DFT results

crystal; symmetry; system; functional; result
wurtzite gallium nitride; -; iron incorporated on the gallium sublattice adjacent to tin incorporated on the gallium sublattice, charge +1, spin 5/2, about Cs symmetry; HSE; "total spin population on the Fe atoms 4.13 electrons; total spin population on the Ga atoms 0.10 electrons; total spin population on the N atoms 0.76 electrons; total spin population on the Sn atoms 0.01 electrons"
β-Ga2O3; C2/m; Fe on Ga's site next to Li on Ga's site, charge -1, spin 2, on the Ga site with 4 O at a mean 1.84 Å and the Ga site with 6 O at a mean 2.00 Å, about C1 symmetry; DD-PBE0 on HSE06 geometries; "total spin population on the Fe atoms 3.58 electrons; total spin population on the Ga atoms 0.03 electrons; total spin population on the Li atoms 0.00 electrons; total spin population on the O atoms 0.38 electrons"